DFT results

Q: What does r2SCAN give for ScHf2Ni2 [P4/mbm, no. 127]?
A: The average QTAIM atomic volume of Sc is 13.0 Å^3, the average QTAIM atomic volume of Hf is 16.6 Å^3 and the average QTAIM atomic volume of Ni is 20.0 Å^3.

Task: estimate the r2SCAN result for Zr4IrGa [P4/mcc, no. 124].
Answer: average QTAIM atomic volume of Zr 18.6 Å^3, average QTAIM atomic volume of Ir 25.4 Å^3 and average QTAIM atomic volume of Ga 23.3 Å^3

Task: estimate the r2SCAN+rVV10 result for Te [P63mc].
Answer: average QTAIM atomic volume of Te 33.6 Å^3

Task: estimate the r2SCAN result for Ca2Pt4Ge3P [P-4m2, no. 115].
Answer: average QTAIM atomic volume of Ca 13.6 Å^3, average QTAIM atomic volume of Pt 23.5 Å^3, average QTAIM atomic volume of Ge 15.9 Å^3 and average QTAIM atomic volume of P 17.0 Å^3

Task: estimate the r2SCAN result for Rh2InSi [Cmcm, no. 63].
Answer: average QTAIM atomic volume of Rh 17.2 Å^3, average QTAIM atomic volume of In 15.3 Å^3 and average QTAIM atomic volume of Si 10.4 Å^3

Task: estimate the r2SCAN+rVV10 result for Rb3SnCl6 [P21/c].
Answer: average QTAIM atomic volume of Rb 28.6 Å^3, average QTAIM atomic volume of Sn 16.5 Å^3 and average QTAIM atomic volume of Cl 36.4 Å^3

Q: What does r2SCAN+rVV10 give for MgHF3 [P2_1/m, no. 11]?
A: The average QTAIM atomic volume of Mg is 4.6 Å^3, the average QTAIM atomic volume of H is 0.8 Å^3 and the average QTAIM atomic volume of F is 15.0 Å^3.

Task: estimate the r2SCAN+U result for Ac2TiVO6 [P2_1/c, no. 14].
Answer: average QTAIM atomic volume of Ac 20.1 Å^3, average QTAIM atomic volume of Ti 6.7 Å^3, average QTAIM atomic volume of V 8.8 Å^3 and average QTAIM atomic volume of O 12.2 Å^3

Task: estimate the r2SCAN result for TiPdAg [I4mm].
Answer: average QTAIM atomic volume of Ti 10.2 Å^3, average QTAIM atomic volume of Pd 19.2 Å^3 and average QTAIM atomic volume of Ag 18.6 Å^3

Task: estimate the r2SCAN result for La5CuIn4 [P4/mmm].
Answer: average QTAIM atomic volume of La 25.9 Å^3, average QTAIM atomic volume of Cu 24.9 Å^3 and average QTAIM atomic volume of In 35.2 Å^3

Task: estimate the r2SCAN+rVV10 result for NaGaTe2 [I4/mcm, no. 140].
Answer: average QTAIM atomic volume of Na 10.8 Å^3, average QTAIM atomic volume of Ga 16.6 Å^3 and average QTAIM atomic volume of Te 43.0 Å^3

Q: What does r2SCAN give for Hf3IrGa3 [Cmcm, no. 63]?
A: The average QTAIM atomic volume of Hf is 15.3 Å^3, the average QTAIM atomic volume of Ir is 23.7 Å^3 and the average QTAIM atomic volume of Ga is 17.8 Å^3.

Q: What does r2SCAN give for Ca2N2Br [C2/c, no. 15]?
A: The average QTAIM atomic volume of Ca is 13.1 Å^3, the average QTAIM atomic volume of N is 14.8 Å^3 and the average QTAIM atomic volume of Br is 34.5 Å^3.

Q: What does r2SCAN give for filled skutterudite PrFe4P12?
A: The average QTAIM atomic volume of Pr is 17.0 Å^3, the average QTAIM atomic volume of Fe is 10.1 Å^3 and the average QTAIM atomic volume of P is 15.0 Å^3.

Q: What does r2SCAN+rVV10 give for C15H13Cl2NOS [P-1, no. 2]?
A: The average QTAIM atomic volume of C is 9.9 Å^3, the average QTAIM atomic volume of H is 6.3 Å^3, the average QTAIM atomic volume of O is 17.6 Å^3, the average QTAIM atomic volume of N is 11.0 Å^3, the average QTAIM atomic volume of S is 23.8 Å^3 and the average QTAIM atomic volume of Cl is 29.3 Å^3.

Task: estimate the r2SCAN result for LiMgPb2 [P4/mmm, no. 123].
Answer: average QTAIM atomic volume of Li 4.2 Å^3, average QTAIM atomic volume of Mg 8.3 Å^3 and average QTAIM atomic volume of Pb 41.9 Å^3